Relaxed structures from a DFT study of these cases:
- C on O's site with added H near the interface of amorphous Al2O3 on β-Ga2O3(-201)
- C on O's site near the interface of amorphous Al2O3 on β-Ga2O3(-201)

They can include metastable forms and reference structures, such as a clean host or a free molecule. Learned potentials proposed many of the starting structures, and made any amorphous part.

A periodic cell (Al48CGa60O161, charge +3, net moment 1 μB), relaxed in HSE06:
270
Lattice="10.5862 0 0 0.3246 10.5813 0 0 0 25.3893" pbc="T T T"
Al 0.475 9.922 0.009
Ga 5.977 8.654 0.124
Ga 3.694 6.625 0.208
Ga 9.901 2.235 0.321
Ga 7.842 0.117 0.4
Ga 1.718 4.201 0.434
O 3.396 4.827 0.83
O 5.456 6.913 0.785
O 7.627 9.047 1.024
O 1.012 2.635 1.07
O 0.423 5.472 1.071
O 4.788 9.922 1.107
O 9.611 0.442 1.157
O 3.914 1.883 1.237
O 6.234 3.983 1.16
O 8.409 6.077 1.157
O 6.678 1.4 1.269
O 2.626 7.655 1.28
O 10.496 8.463 1.314
O 1.867 10.398 1.306
O 8.845 3.34 1.421
Ga 6.471 5.846 1.983
Ga 4.358 3.73 2.073
Ga 3.228 9.242 2.133
Ga 2.101 1.565 2.208
Ga 1.054 7.146 2.216
Ga 8.713 7.994 2.168
Ga 5.09 0.759 2.395
Ga 7.289 2.864 2.462
Ga 9.393 4.908 2.466
Ga 10.859 10.071 2.602
O 4.965 5.271 3.121
O 7.143 7.315 3.123
O 2.787 3.17 3.163
O 9.913 6.671 3.244
O 3.342 0.354 3.292
O 5.53 2.483 3.343
O 7.695 4.576 3.377
O 2.083 6.004 3.431
O 4.288 8.159 3.409
O 1.499 8.794 3.391
O 9.268 9.431 3.45
O 0.652 1.033 3.47
O 6.454 10.232 3.531
O 8.328 1.758 3.638
O 10.54 3.911 3.575
Ga 3.8 6.46 3.915
Ga 6.002 8.489 3.939
Ga 1.683 4.326 4.043
Ga 7.801 0.082 4.125
Ga 10.042 2.234 4.081
Ga 3.211 0.476 5.128
Ga 9.79 6.804 5.097
Ga 5.381 2.604 5.177
Ga 7.58 4.696 5.205
Ga 1.401 8.9 5.212
O 0.861 7.24 5.749
O 4.896 0.932 5.776
O 7.055 3.027 5.842
O 9.272 5.154 5.755
O 3.681 6.567 5.848
O 5.866 8.633 5.84
O 3.066 9.406 5.768
O 1.509 4.454 5.926
O 6.432 5.889 5.947
O 8.631 7.977 5.892
O 7.649 0.27 6.007
O 2.092 1.667 5.964
O 9.926 2.344 5.956
O 4.246 3.789 5.963
O 10.806 10.115 5.955
Ga 6.231 10.293 6.829
Ga 0.549 1.074 6.932
Ga 8.254 1.991 6.878
Ga 2.672 3.224 6.945
Ga 4.856 5.358 6.913
Ga 1.912 6.193 6.94
Ga 7.09 7.397 6.912
Ga 4.094 8.279 6.905
Ga 9.265 9.49 6.903
Ga 10.326 4.115 6.98
O 9.3 0.715 7.942
O 7.501 9.125 7.852
O 0.914 2.872 7.988
O 8.749 3.482 8.021
O 3.125 4.992 7.978
O 0.373 5.614 8.03
O 5.298 7.106 7.952
O 2.551 7.725 7.97
O 4.746 9.824 7.978
O 1.521 0.022 8.22
O 3.681 2.156 8.209
O 5.913 4.311 8.204
O 8.097 6.371 8.243
O 10.286 8.467 8.194
O 6.401 1.301 8.373
Ga 3.237 0.441 8.721
Ga 5.238 2.779 8.848
Ga 7.611 4.698 8.801
Ga 9.793 6.805 8.801
Ga 1.393 8.902 8.762
C 6.751 0.76 9.582
Ga 7.487 9.384 9.69
Ga 9.314 0.754 9.772
Ga 0.77 3.103 9.835
Ga 2.97 5.19 9.83
Ga 5.165 7.345 9.799
O 7.631 1.607 10.26
O 0.262 1.421 10.408
O 2.483 3.504 10.394
O 4.658 5.673 10.395
O 6.848 7.831 10.397
O 9.169 9.691 10.372
O 3.101 0.607 10.577
O 1.284 9.093 10.624
O 5.294 2.887 10.691
O 10.192 4.284 10.657
O 7.47 4.849 10.683
O 1.828 6.373 10.653
O 9.643 6.984 10.679
O 4.024 8.502 10.656
Ga 1.334 0.3 11.576
Ga 3.51 2.439 11.68
Ga 5.642 4.644 11.673
Ga 0.293 5.822 11.688
Ga 7.866 6.777 11.701
Ga 2.457 7.88 11.662
Ga 10.11 8.728 11.706
Ga 4.45 10.002 11.813
Ga 6.385 1.737 11.921
Ga 8.708 3.951 11.863
O 4.748 1.09 12.47
O 1.955 1.827 12.589
O 10.706 10.323 12.589
O 7.502 0.461 12.707
O 9.67 2.599 12.725
O 4.123 3.998 12.663
O 6.315 6.143 12.656
O 8.505 8.259 12.691
O 2.8 9.623 12.702
O 6.974 3.341 12.773
O 1.282 4.698 12.845
O 9.099 5.541 12.819
O 0.679 7.558 12.798
O 5.692 8.942 12.781
O 3.459 6.87 12.962
Ga 9.197 0.917 13.268
Ga 0.799 3.012 13.369
Ga 2.946 5.173 13.478
Ga 5.149 7.322 13.49
Ga 7.327 9.423 13.465
Al 2.731 9.776 14.473
Al 6.87 3.432 14.62
Al 0.528 7.694 14.633
Al 9.115 5.611 14.654
O 4.395 10.107 14.91
O 6.294 1.784 14.989
O 8.549 3.97 15.029
O 1.245 0.299 15.146
O 9.059 0.962 15.08
O 10.757 6.034 15.131
O 0.691 2.948 15.177
O 5.644 4.579 15.236
O 2.097 8.303 15.213
O 2.843 5.064 15.274
O 7.964 6.77 15.343
O 5.319 7.417 15.335
O 7.192 9.622 15.286
Al 4.709 1.099 15.398
O 9.927 8.811 15.384
O 3.467 2.327 15.565
Al 6.409 6.111 15.947
Al 7.474 0.786 16.024
Al 1.725 1.745 16.123
Al 10.539 10.404 16.091
Al 9.656 2.878 16.203
Al 4.018 3.963 16.172
Al 5.436 9.074 16.241
Al 1.375 5.245 16.489
Al 8.411 8.391 16.47
O 5.243 0.331 16.948
O 7.962 2.395 16.925
O 10.592 1.46 17.025
Al 2.216 8.409 17.046
O 10.524 4.234 17.191
O 8.64 10.295 17.229
O 3.839 9.074 17.317
O 6.915 5.324 17.42
O 1.422 6.858 17.36
O 6.697 8.264 17.396
O 2.708 4.329 17.492
O 0.884 9.542 17.482
O 2.356 1.058 17.669
O 5.129 3.528 17.689
O 9.252 7.261 17.725
Al 3.807 0.156 18.052
Al 6.998 3.425 18.089
Al 8.206 5.975 18.397
Al 0.647 0.522 18.459
Al 0.273 7.424 18.713
Al 3.873 4.155 18.772
Al 7.95 0.548 18.856
Al 10.246 4.119 18.932
O 8.484 4.27 18.948
O 6.74 1.884 19.147
Al 6.673 8.341 19.187
O 9.553 0.847 19.476
O 10.669 5.77 19.57
O 2.141 7.907 19.621
O 4.394 0.454 19.703
O 4.248 5.596 19.683
O 4.962 8.388 19.745
O 0.554 2.911 19.838
O 7.508 6.847 19.765
O 7.714 9.665 19.762
O 1.295 0.131 20.009
O 3.553 2.95 20.011
O 10.325 8.577 19.966
Al 3.655 7.2 20.136
Al 5.29 2.058 20.266
Al 2.006 3.078 20.819
Al 1.302 9.091 20.839
Al 0.046 1.272 20.939
Al 4.426 9.735 20.852
O 5.87 3.712 20.952
Al 9.087 9.415 21.014
Al 5.062 5.29 21.348
Al 0.353 5.805 21.317
Al 8.001 6.43 21.429
O 1.704 4.662 21.666
O 9.27 5.193 21.844
O 4.124 6.859 21.819
O 2.944 9.397 21.813
O 10.573 10.244 21.87
O 5.464 1.463 21.963
O 1.595 1.839 21.96
O 0.921 7.306 22.015
O 8.673 7.946 22.007
O 6.429 6.21 22.107
O 5.583 9.307 22.104
O 9.5 2.171 22.188
O 8.173 10.522 22.288
Al 5.643 3.12 22.75
O 4.316 4.376 22.746
Al 6.197 0.057 22.758
Al 5.503 7.627 22.84
Al 8.918 3.692 22.89
Al 9.269 0.629 23.205
Al 2.684 4.745 23.166
O 7.225 3.676 23.487
Al 3.126 9.386 23.593
Al 1.766 1.706 23.684
Al 1.008 7.34 23.745
Al 8.644 8.215 23.761
O 6.929 7.929 24.016
O 3.077 0.516 24.11
O 2.087 3.394 24.146
O 2.237 6.113 24.219
O 4.297 8.146 24.21
O 0.253 1.003 24.333
O 9.902 6.985 24.271
O 1.54 8.927 24.271
O 5.299 2.401 24.398
O 9.777 4.075 24.415
O 9.431 9.694 24.387
O 6.239 10.485 24.512
O 8.277 1.639 24.661
Al 4.521 0.96 25.132
Al 6.846 2.856 25.13
Al 9.611 5.588 25.3

A periodic cell (Al48CGa60O161, charge +3, net moment 1 μB), relaxed in HSE06:
270
Lattice="10.5862 0 0 0.3246 10.5813 0 0 0 25.3893" pbc="T T T"
Al 0.481 9.927 0.013
Ga 5.986 8.661 0.126
Ga 3.704 6.633 0.207
Ga 9.909 2.243 0.324
Ga 7.852 0.123 0.406
Ga 1.729 4.21 0.433
O 3.407 4.835 0.828
O 5.467 6.922 0.789
O 7.634 9.054 1.03
O 1.022 2.643 1.069
O 0.432 5.48 1.073
O 4.796 9.93 1.112
O 9.619 0.449 1.161
O 3.924 1.891 1.24
O 6.245 3.989 1.159
O 8.421 6.085 1.16
O 6.687 1.406 1.273
O 2.638 7.663 1.279
O 10.507 8.473 1.316
O 1.877 10.409 1.308
O 8.86 3.349 1.427
Ga 6.487 5.852 1.983
Ga 4.37 3.739 2.074
Ga 3.236 9.252 2.136
Ga 2.111 1.578 2.212
Ga 1.067 7.156 2.216
Ga 8.729 8.005 2.169
Ga 5.101 0.77 2.4
Ga 7.303 2.873 2.463
Ga 9.409 4.921 2.471
Ga 10.872 10.087 2.609
O 4.98 5.28 3.123
O 7.162 7.321 3.127
O 2.8 3.184 3.163
O 3.356 0.368 3.298
O 5.546 2.494 3.347
O 9.926 6.691 3.252
O 7.709 4.589 3.377
O 2.099 6.017 3.433
O 4.305 8.167 3.412
O 1.522 8.806 3.383
O 0.662 1.053 3.469
O 9.281 9.441 3.455
O 6.467 10.242 3.54
O 8.341 1.767 3.64
O 10.554 3.927 3.579
Ga 3.816 6.469 3.917
Ga 6.02 8.494 3.929
Ga 1.697 4.339 4.046
Ga 7.817 0.094 4.132
Ga 10.051 2.251 4.092
Ga 3.239 0.496 5.135
Ga 9.805 6.843 5.106
Ga 5.414 2.627 5.182
Ga 7.607 4.721 5.205
Ga 1.441 8.91 5.204
O 0.885 7.257 5.749
O 4.931 0.952 5.782
O 7.084 3.059 5.847
O 9.293 5.193 5.762
O 5.903 8.63 5.842
O 3.107 9.415 5.76
O 1.534 4.469 5.928
O 3.702 6.582 5.854
O 8.651 8.017 5.928
O 10.85 10.127 5.923
O 7.656 0.28 6.016
O 2.124 1.687 5.97
O 9.938 2.383 5.958
O 4.274 3.807 5.97
O 6.46 5.913 5.955
Ga 6.258 10.272 6.784
Ga 0.575 1.089 6.929
Ga 8.26 2.029 6.926
Ga 4.879 5.38 6.912
Ga 1.936 6.208 6.941
Ga 7.114 7.417 6.927
Ga 4.11 8.299 6.92
Ga 9.312 9.536 6.908
Ga 2.704 3.238 6.959
Ga 10.359 4.133 6.97
O 9.403 0.714 7.87
O 7.509 9.211 7.924
O 0.949 2.88 7.987
O 8.808 3.535 8.042
O 3.139 4.997 7.984
O 0.404 5.631 8.031
O 5.312 7.132 7.964
O 2.573 7.742 7.976
O 4.791 9.863 7.959
O 1.579 0.037 8.211
O 3.762 2.164 8.206
O 5.926 4.385 8.23
O 10.316 8.486 8.191
O 8.123 6.419 8.257
O 6.753 1.659 8.432
Ga 3.286 0.462 8.732
Ga 7.642 4.738 8.801
Ga 9.834 6.824 8.802
Ga 1.419 8.934 8.76
Ga 5.288 2.832 8.866
C 7.238 1.22 9.636
Ga 9.179 0.759 9.708
Ga 0.727 3.056 9.833
Ga 2.939 5.154 9.835
Ga 5.121 7.295 9.813
Ga 7.5 9.226 9.764
O 6.352 0.331 10.218
O 0.159 1.382 10.38
O 2.447 3.468 10.39
O 4.625 5.628 10.416
O 6.817 7.703 10.429
O 9.156 9.657 10.364
O 3.086 0.606 10.586
O 1.272 9.085 10.623
O 5.286 2.85 10.715
O 10.179 4.259 10.668
O 7.46 4.817 10.688
O 1.816 6.357 10.655
O 9.641 6.965 10.681
O 4.007 8.487 10.655
Ga 1.273 0.285 11.549
Ga 3.452 2.421 11.696
Ga 5.622 4.603 11.698
Ga 0.283 5.8 11.682
Ga 7.853 6.716 11.74
Ga 2.438 7.868 11.666
Ga 10.094 8.705 11.706
Ga 4.413 9.997 11.822
Ga 6.271 1.654 11.944
Ga 8.686 3.918 11.864
O 4.645 1.087 12.572
O 1.883 1.809 12.566
O 10.679 10.294 12.599
O 7.502 0.476 12.689
O 9.649 2.59 12.739
O 4.084 3.975 12.669
O 6.292 6.1 12.69
O 8.478 8.242 12.678
O 2.767 9.605 12.7
O 6.939 3.294 12.759
O 9.075 5.514 12.826
O 0.661 7.539 12.8
O 5.68 8.937 12.765
O 1.265 4.69 12.853
O 3.445 6.861 12.965
Ga 9.191 0.907 13.277
Ga 0.772 3.008 13.377
Ga 7.317 9.422 13.449
Ga 2.929 5.167 13.486
Ga 5.137 7.316 13.488
Al 2.704 9.755 14.469
Al 6.852 3.408 14.607
Al 0.51 7.676 14.636
Al 9.099 5.588 14.663
O 4.371 10.071 14.908
O 6.28 1.762 14.98
O 8.529 3.948 15.028
O 1.225 0.281 15.148
O 9.041 0.95 15.086
O 10.741 6.016 15.135
O 0.674 2.933 15.183
O 5.627 4.553 15.233
O 2.078 8.283 15.217
O 2.829 5.048 15.281
O 7.949 6.751 15.342
O 5.307 7.4 15.334
O 7.18 9.611 15.27
Al 4.687 1.074 15.359
O 9.91 8.795 15.384
O 3.449 2.305 15.559
Al 6.393 6.087 15.938
Al 7.45 0.769 16.026
Al 1.709 1.726 16.123
Al 10.518 10.388 16.097
Al 9.638 2.857 16.209
Al 4.002 3.939 16.174
Al 5.417 9.058 16.238
Al 1.361 5.229 16.496
Al 8.393 8.376 16.466
O 5.23 0.319 16.927
O 7.946 2.377 16.93
O 10.577 1.444 17.029
Al 2.204 8.395 17.05
O 10.506 4.219 17.193
O 8.626 10.281 17.228
O 3.827 9.061 17.32
O 6.899 5.313 17.418
O 1.409 6.843 17.364
O 6.686 8.261 17.394
O 2.692 4.311 17.496
O 0.868 9.524 17.486
O 2.343 1.043 17.667
O 5.115 3.515 17.691
O 9.236 7.25 17.724
Al 3.801 0.149 18.044
Al 6.983 3.414 18.089
Al 8.188 5.965 18.395
Al 0.638 0.506 18.46
Al 0.257 7.418 18.71
Al 3.863 4.149 18.774
Al 7.941 0.542 18.854
Al 10.231 4.112 18.936
O 8.469 4.261 18.949
O 6.729 1.876 19.149
Al 6.667 8.337 19.185
O 9.543 0.836 19.48
O 10.658 5.764 19.571
O 2.137 7.902 19.62
O 4.387 0.448 19.696
O 4.241 5.591 19.682
O 4.958 8.383 19.746
O 0.543 2.907 19.843
O 7.499 6.841 19.764
O 7.706 9.66 19.763
O 1.287 0.125 20.011
O 3.544 2.945 20.014
O 10.318 8.571 19.966
Al 3.651 7.196 20.135
Al 5.28 2.054 20.266
Al 1.997 3.076 20.822
Al 1.298 9.083 20.841
Al 4.422 9.732 20.849
Al 0.041 1.267 20.94
O 5.865 3.709 20.95
Al 9.082 9.416 21.013
Al 5.06 5.287 21.347
Al 0.349 5.806 21.317
Al 7.998 6.43 21.429
O 1.701 4.662 21.666
O 9.267 5.193 21.845
O 4.122 6.855 21.818
O 2.941 9.395 21.813
O 10.568 10.241 21.872
O 5.457 1.46 21.963
O 1.592 1.836 21.962
O 0.92 7.308 22.015
O 8.67 7.946 22.006
O 6.426 6.208 22.109
O 5.578 9.306 22.104
O 9.498 2.17 22.19
O 8.17 10.521 22.291
Al 5.641 3.117 22.749
O 4.316 4.375 22.745
Al 6.194 0.056 22.758
Al 5.502 7.626 22.84
Al 8.917 3.692 22.892
Al 9.268 0.629 23.208
Al 2.684 4.748 23.164
O 7.224 3.674 23.485
Al 3.127 9.387 23.593
Al 1.768 1.708 23.686
Al 1.01 7.343 23.745
Al 8.646 8.219 23.76
O 6.931 7.933 24.016
O 3.079 0.517 24.112
O 2.091 3.397 24.144
O 2.236 6.114 24.219
O 4.297 8.144 24.211
O 0.255 1.006 24.335
O 9.904 6.989 24.271
O 1.542 8.93 24.272
O 5.3 2.401 24.398
O 9.778 4.079 24.415
O 9.432 9.697 24.392
O 6.237 10.485 24.513
O 8.281 1.643 24.665
Al 4.522 0.961 25.136
Al 6.847 2.856 25.129
Al 9.618 5.592 25.302

A periodic cell (Al48CGa60O161, charge +2), relaxed in HSE06:
270
Lattice="10.5862 0 0 0.3246 10.5813 0 0 0 25.3893" pbc="T T T"
Al 0.473 9.946 0.014
Ga 5.98 8.686 0.106
Ga 3.683 6.659 0.187
Ga 9.893 2.264 0.336
Ga 7.851 0.14 0.422
Ga 1.701 4.24 0.421
O 3.385 4.857 0.821
O 5.453 6.943 0.77
O 7.606 9.082 1.05
O 1.004 2.678 1.086
O 0.407 5.518 1.07
O 4.78 9.944 1.119
O 9.61 0.468 1.185
O 3.905 1.907 1.244
O 6.232 4.003 1.161
O 8.399 6.11 1.165
O 6.669 1.412 1.296
O 2.625 7.678 1.283
O 10.492 8.491 1.324
O 1.867 10.425 1.313
O 8.855 3.359 1.46
Ga 6.466 5.874 1.97
Ga 4.35 3.759 2.069
Ga 3.226 9.268 2.134
Ga 2.103 1.597 2.21
Ga 1.052 7.172 2.219
Ga 8.712 8.021 2.166
Ga 5.095 0.782 2.402
Ga 7.289 2.886 2.473
Ga 9.392 4.942 2.472
Ga 10.861 10.099 2.615
O 4.962 5.303 3.11
O 7.147 7.331 3.126
O 2.791 3.203 3.167
O 3.351 0.384 3.304
O 9.904 6.713 3.26
O 5.536 2.51 3.359
O 7.695 4.598 3.39
O 2.084 6.034 3.435
O 4.293 8.182 3.41
O 1.506 8.822 3.393
O 0.66 1.065 3.474
O 9.269 9.453 3.472
O 10.546 3.949 3.581
O 6.458 10.256 3.561
O 8.329 1.781 3.664
Ga 3.8 6.486 3.917
Ga 6.008 8.504 3.924
Ga 1.688 4.356 4.05
Ga 10.049 2.268 4.075
Ga 7.81 0.106 4.154
Ga 3.238 0.501 5.142
Ga 9.778 6.877 5.118
Ga 5.412 2.632 5.196
Ga 7.604 4.729 5.218
Ga 1.417 8.93 5.217
O 4.934 0.954 5.785
O 9.293 5.211 5.753
O 0.866 7.273 5.751
O 5.894 8.618 5.837
O 3.096 9.418 5.751
O 9.967 2.39 5.947
O 7.083 3.06 5.873
O 1.532 4.483 5.933
O 3.687 6.589 5.853
O 7.641 0.314 6.048
O 2.132 1.698 5.977
O 4.266 3.82 5.962
O 6.455 5.923 5.956
O 8.633 8.052 5.968
O 10.833 10.143 5.957
Ga 6.238 10.239 6.764
Ga 0.593 1.095 6.949
Ga 8.325 2.049 6.892
Ga 4.872 5.389 6.91
Ga 1.925 6.221 6.944
Ga 4.086 8.305 6.935
Ga 2.708 3.247 6.97
Ga 10.372 4.163 6.971
Ga 7.096 7.425 6.958
Ga 9.289 9.561 6.976
O 9.384 0.736 7.902
O 4.764 9.873 7.935
O 0.953 2.888 7.992
O 8.816 3.566 8
O 3.136 5 7.993
O 0.397 5.657 8.031
O 5.301 7.128 7.96
O 2.554 7.749 7.969
O 7.462 9.275 7.979
O 1.604 0.041 8.215
O 3.806 2.155 8.187
O 5.931 4.38 8.209
O 8.131 6.418 8.233
O 10.314 8.514 8.223
Ga 3.304 0.474 8.777
Ga 7.645 4.749 8.797
Ga 9.822 6.849 8.815
Ga 1.427 8.946 8.784
O 6.911 1.893 8.885
Ga 5.216 2.923 8.972
Ga 9.265 0.78 9.765
Ga 5.137 7.238 9.83
Ga 0.733 3.057 9.852
Ga 2.926 5.173 9.858
Ga 7.321 9.331 9.86
C 7.515 1.711 9.99
O 0.284 1.348 10.379
O 2.439 3.486 10.397
O 4.635 5.575 10.422
O 6.842 7.645 10.387
O 9.047 9.716 10.373
O 3.111 0.638 10.625
O 3.979 8.428 10.605
O 1.251 9.094 10.635
O 6.127 10.52 10.596
O 10.165 4.241 10.676
O 7.463 4.787 10.666
O 1.799 6.367 10.663
O 9.644 6.973 10.68
O 5.134 2.877 10.775
Ga 1.336 0.274 11.617
Ga 4.599 9.966 11.633
Ga 6.362 1.552 11.713
Ga 3.447 2.46 11.728
Ga 0.265 5.802 11.691
Ga 7.849 6.702 11.723
Ga 2.442 7.887 11.682
Ga 10.071 8.734 11.691
Ga 5.614 4.566 11.779
Ga 8.654 3.89 11.891
O 1.912 1.821 12.619
O 10.675 10.306 12.602
O 4.695 1.197 12.733
O 9.648 2.556 12.736
O 4.055 3.998 12.737
O 6.293 6.098 12.679
O 8.485 8.219 12.66
O 2.854 9.62 12.671
O 7.504 0.461 12.777
O 6.93 3.322 12.755
O 9.081 5.497 12.826
O 0.661 7.551 12.799
O 5.66 8.912 12.826
O 1.245 4.69 12.864
O 3.438 6.854 12.956
Ga 9.185 0.891 13.364
Ga 0.75 3.007 13.382
Ga 7.325 9.39 13.434
Ga 2.894 5.189 13.516
Ga 5.129 7.29 13.496
Al 2.766 9.748 14.452
Al 4.635 1.226 14.556
Al 6.87 3.4 14.593
Al 0.541 7.675 14.633
Al 9.123 5.547 14.673
O 4.423 10.164 14.93
O 6.272 1.771 14.979
O 8.549 3.903 15.039
O 1.266 0.265 15.133
O 10.764 6.008 15.134
O 9.056 0.992 15.18
O 0.681 2.904 15.192
O 5.652 4.561 15.228
O 2.143 8.258 15.175
O 2.844 5.074 15.308
O 7.982 6.716 15.339
O 5.313 7.396 15.324
O 7.235 9.525 15.261
O 3.49 2.333 15.366
O 9.954 8.784 15.408
Al 1.815 1.727 16.013
Al 6.41 6.109 15.964
Al 7.267 0.707 16.138
Al 4.034 3.915 16.133
Al 9.622 2.758 16.216
Al 5.534 9.082 16.183
Al 10.475 10.38 16.183
Al 1.354 5.195 16.495
Al 8.434 8.324 16.457
O 5.6 0.164 17.041
O 7.933 2.322 17.002
Al 2.314 8.346 16.993
O 0.081 1.401 17.118
O 10.476 4.191 17.181
O 6.723 8.102 17.346
O 3.927 9.077 17.261
O 8.683 10.242 17.25
O 6.922 5.266 17.409
O 1.477 6.818 17.358
O 1.012 9.497 17.449
O 2.572 1.056 17.546
O 2.643 4.205 17.462
O 5.081 3.533 17.674
O 9.287 7.209 17.715
Al 4.062 0.166 17.924
Al 6.962 3.418 18.092
Al 1.047 0.458 18.296
Al 8.205 5.947 18.381
Al 0.307 7.422 18.709
Al 3.809 4.128 18.751
Al 7.772 0.515 18.861
Al 10.208 4.102 18.92
O 8.458 4.251 18.974
Al 6.61 8.262 19.13
O 6.623 1.911 19.151
O 10.678 5.746 19.559
O 2.098 7.915 19.62
O 4.36 0.449 19.666
O 4.167 5.572 19.68
O 7.469 6.801 19.734
O 4.909 8.343 19.719
O 7.533 9.617 19.729
O 9.129 0.677 19.91
O 0.452 2.866 19.853
O 10.297 8.588 19.93
O 1.152 0.179 19.958
O 3.481 2.938 20.008
Al 3.595 7.183 20.135
Al 5.213 2.067 20.278
Al 1.928 3.06 20.816
Al 1.229 9.11 20.843
Al 4.406 9.718 20.796
Al 10.518 1.27 20.914
Al 9.057 9.591 20.882
O 5.806 3.718 20.965
Al 5.025 5.3 21.346
Al 0.317 5.813 21.308
Al 7.981 6.485 21.405
O 1.656 4.651 21.662
O 9.236 5.227 21.849
O 4.085 6.862 21.815
O 2.908 9.425 21.764
O 8.652 8.017 21.925
O 10.598 10.233 21.93
O 5.413 1.472 21.973
O 1.557 1.821 21.954
O 0.906 7.309 22.001
O 6.403 6.237 22.086
O 5.527 9.322 22.094
O 9.487 2.199 22.25
O 8.144 10.52 22.346
Al 6.157 0.062 22.752
Al 5.606 3.133 22.753
O 4.288 4.403 22.767
Al 5.482 7.644 22.822
Al 8.889 3.727 22.903
Al 9.264 0.637 23.215
Al 2.646 4.756 23.154
O 7.191 3.691 23.489
Al 3.107 9.405 23.549
Al 1.736 1.718 23.671
Al 0.981 7.367 23.728
Al 8.63 8.301 23.664
O 6.922 7.974 23.987
O 3.051 0.528 24.103
O 2.056 3.406 24.142
O 2.194 6.122 24.216
O 9.868 7.044 24.245
O 4.268 8.154 24.194
O 1.532 8.945 24.265
O 0.24 1.028 24.366
O 5.273 2.415 24.409
O 9.739 4.129 24.43
O 9.418 9.728 24.419
O 6.193 10.498 24.51
O 8.26 1.673 24.702
Al 4.489 0.973 25.131
Al 6.824 2.872 25.125
Al 9.593 5.656 25.29
